{"compound": "Na3Li3CdCl8", "space_group": "R-3m, rhombohedral", "method": "r2SCAN", "valence-band separation Ev1 − Ev2 [eV]": 0.00}
{"compound": "TaF5", "space_group": "Pnma, orthorhombic", "method": "r²SCAN+rVV10", "valence-band separation Ev1 − Ev2 [eV]": 0.00}
{"compound": "C18H18O5", "space_group": "C2", "method": "r²SCAN+rVV10", "valence-band separation Ev1 − Ev2 [eV]": 0.00}
{"compound": "Sr2HgAs2", "space_group": "Cmc21, orthorhombic", "method": "r²SCAN+rVV10", "valence-band separation Ev1 − Ev2 [eV]": 0.12}